Calculated properties

oxygen on a monolayer of Ir on Ir on Pd(111) at +6% strain; PET-MAD (a learned potential); E_ads(O) at 1/4 ML -3.51 eV; oxygen adsorption energy for the coverage step from 1/4 to 1/2 ML -2.69 eV; adsorption energy of oxygen on increasing the coverage from 1/2 to 1 ML -1.86 eV; perpendicular O–substrate stretch at θ = 1/4 ML 387 cm-1
oxygen on a monolayer of Tc on Pt(111) at +2% strain; PET-MAD (a learned potential); E_ads(O) at 1/4 ML -4.99 eV; oxygen adsorption energy for the coverage step from 1/4 to 1/2 ML -4.55 eV; adsorption energy of oxygen on increasing the coverage from 1/2 to 1 ML -3.84 eV; perpendicular O–substrate stretch at θ = 1/4 ML 489 cm-1
O/Pb/Pb/Y(0001) at +3% strain; the mean of r2SCAN and BEEF-vdW (remark: the structure didn't stay intact); E_ads(O) at 1/4 ML -1.58 eV; oxygen adsorption energy for the coverage step from 1/4 to 1/2 ML -1.58 eV; adsorption energy of oxygen on increasing the coverage from 1/2 to 1 ML -1.22 eV; change in work function at a coverage of 1/4 monolayer 0.29 eV; E(swapped) − E(unswapped) for the top two layers under oxygen 0.00 eV/atom
oxygen on Ta(110); the mean of r2SCAN and BEEF-vdW; E_ads(O) at 1/4 ML -5.02 eV; oxygen adsorption energy for the coverage step from 1/4 to 1/2 ML -4.86 eV; adsorption energy of oxygen on increasing the coverage from 1/2 to 1 ML -4.05 eV; perpendicular O–substrate stretch at θ = 1/4 ML 477 cm-1; E(swapped) − E(unswapped) for the top two layers under oxygen 0.00 eV/atom
O on Mo–Ru–Mo(110) under -4.5% strain; PET-MAD (a learned potential); E_ads(O) at 1/4 ML -5.57 eV; oxygen adsorption energy for the coverage step from 1/4 to 1/2 ML -4.58 eV; adsorption energy of oxygen on increasing the coverage from 1/2 to 1 ML -4.01 eV; perpendicular O–substrate stretch at θ = 1/4 ML 510 cm-1
chemisorbed oxygen on Ni(111) with -2.5% lattice strain; HSE06 (VASP); E_ads(O) at 1/4 ML -1.41 eV; oxygen adsorption energy for the coverage step from 1/4 to 1/2 ML -1.06 eV; adsorption energy of oxygen on increasing the coverage from 1/2 to 1 ML 1.51 eV; change in work function at a coverage of 1/4 monolayer 2.07 eV
O/Pb/Pb/Mg(0001) at +10.5% strain; PET-MAD (a learned potential); E_ads(O) at 1/4 ML -2.59 eV; oxygen adsorption energy for the coverage step from 1/4 to 1/2 ML -2.64 eV; adsorption energy of oxygen on increasing the coverage from 1/2 to 1 ML -2.82 eV; perpendicular O–substrate stretch at θ = 1/4 ML 265 cm-1
oxygen on a monolayer of Al on Mo on Al(111) at +2% strain; the mean of r2SCAN and BEEF-vdW; E_ads(O) at 1/4 ML -4.24 eV; oxygen adsorption energy for the coverage step from 1/4 to 1/2 ML -4.55 eV; change in work function at a coverage of 1/4 monolayer -0.066 eV; perpendicular O–substrate stretch at θ = 1/4 ML 366 cm-1; E(swapped) − E(unswapped) for the top two layers under oxygen 0.99 eV/atom
O/Zn(1 ML)/Mo(110); PET-MAD (a learned potential); E_ads(O) at 1/4 ML -3.02 eV; oxygen adsorption energy for the coverage step from 1/4 to 1/2 ML -2.97 eV; adsorption energy of oxygen on increasing the coverage from 1/2 to 1 ML -1.73 eV; perpendicular O–substrate stretch at θ = 1/4 ML 390 cm-1
O_ads on Pd(111) covered with one monolayer of Tc (strain = -4%); PET-MAD (a learned potential); E_ads(O) at 1/4 ML -4.39 eV; oxygen adsorption energy for the coverage step from 1/4 to 1/2 ML -4.16 eV; adsorption energy of oxygen on increasing the coverage from 1/2 to 1 ML -3.68 eV; perpendicular O–substrate stretch at θ = 1/4 ML 513 cm-1
O/Ru(1 ML)/Zn/Ag(111) (ε = -2%); PET-MAD (a learned potential); E_ads(O) at 1/4 ML -4.70 eV; oxygen adsorption energy for the coverage step from 1/4 to 1/2 ML -4.01 eV; adsorption energy of oxygen on increasing the coverage from 1/2 to 1 ML -3.33 eV; perpendicular O–substrate stretch at θ = 1/4 ML 489 cm-1
oxygen on Hf(0001); BEEF-vdW (VASP); E_ads(O) at 1/4 ML -5.89 eV; oxygen adsorption energy for the coverage step from 1/4 to 1/2 ML -5.76 eV; adsorption energy of oxygen on increasing the coverage from 1/2 to 1 ML -5.24 eV; change in work function at a coverage of 1/4 monolayer -0.13 eV; perpendicular O–substrate stretch at θ = 1/4 ML 427 cm-1
O_ads on Ni(111) covered with one monolayer of Pd (strain = +3.6%); PET-MAD (a learned potential); E_ads(O) at 1/4 ML -1.36 eV; oxygen adsorption energy for the coverage step from 1/4 to 1/2 ML -1.02 eV; adsorption energy of oxygen on increasing the coverage from 1/2 to 1 ML 1.22 eV; perpendicular O–substrate stretch at θ = 1/4 ML 502 cm-1
chemisorbed oxygen on Y(0001) with -2% lattice strain; PET-MAD (a learned potential); E_ads(O) at 1/4 ML -7.24 eV; oxygen adsorption energy for the coverage step from 1/4 to 1/2 ML -7.11 eV; adsorption energy of oxygen on increasing the coverage from 1/2 to 1 ML -7.35 eV; perpendicular O–substrate stretch at θ = 1/4 ML 363 cm-1
O/Ni(1 ML)/Be(0001); PET-MAD (a learned potential); E_ads(O) at 1/4 ML -2.68 eV; oxygen adsorption energy for the coverage step from 1/4 to 1/2 ML -1.20 eV; adsorption energy of oxygen on increasing the coverage from 1/2 to 1 ML 0.73 eV; perpendicular O–substrate stretch at θ = 1/4 ML 601 cm-1
O/Ir/Ir/Pt(111) at +0.6% strain; r2SCAN (VASP, four layers); E_ads(O) at 1/4 ML -1.96 eV; change in work function at a coverage of 1/4 monolayer 0.04 eV
chemisorbed oxygen on Cu(111) with +1% lattice strain; HSE06 (our DFT code); E_ads(O) at 1/4 ML -1.18 eV; oxygen adsorption energy for the coverage step from 1/4 to 1/2 ML 0.121 eV; adsorption energy of oxygen on increasing the coverage from 1/2 to 1 ML 1.68 eV
O on Ru–Pd–Ru(0001) under +6% strain; PET-MAD (a learned potential); E_ads(O) at 1/4 ML -4.63 eV; oxygen adsorption energy for the coverage step from 1/4 to 1/2 ML -3.79 eV; adsorption energy of oxygen on increasing the coverage from 1/2 to 1 ML -3.08 eV; perpendicular O–substrate stretch at θ = 1/4 ML 375 cm-1
oxygen on a monolayer of Mo on Ru on W(110) at -4.5% strain; the mean of r2SCAN and BEEF-vdW (remark: the structure didn't stay intact); E_ads(O) at 1/4 ML -5.21 eV; oxygen adsorption energy for the coverage step from 1/4 to 1/2 ML -3.91 eV; adsorption energy of oxygen on increasing the coverage from 1/2 to 1 ML -2.93 eV; E(swapped) − E(unswapped) for the top two layers under oxygen 0.34 eV/atom
chemisorbed oxygen on Sc(0001) with -2.5% lattice strain; HSE06 (our DFT code); E_ads(O) at 1/4 ML -6.63 eV; oxygen adsorption energy for the coverage step from 1/4 to 1/2 ML -6.72 eV; adsorption energy of oxygen on increasing the coverage from 1/2 to 1 ML -6.62 eV; change in work function at a coverage of 1/4 monolayer -0.21 eV